First-principles data

* Ca2CuO3 (space group #71): r²SCAN+U+rVV10 net moment 0.00 μB/atom
* PbLuMn2Te8 (space group P3m1): r²SCAN+rVV10 (remark: the magnetic order is undecided) net moment 0.00 μB/atom
* Mg3Pt4In8 (space group Pm-3m): r²SCAN+rVV10 net moment 0.00 μB/atom
* Sc14Ni3Ga3 (space group #137): DFT (r2SCAN) net moment 0.00 μB/atom
* La2AlI3 (space group #164): DFT (r2SCAN) (remark: the magnetic order is undecided) net moment 0.20 μB/atom
* columbite TiO2: hybrid DFT (HSE06) net moment 0.00 μB/atom
* CaAl3 (space group P63/mmc): DFT (r2SCAN) net moment 0.00 μB/atom
* Au3Sn4 (space group R-3m): DFT (r2SCAN) net moment 0.00 μB/atom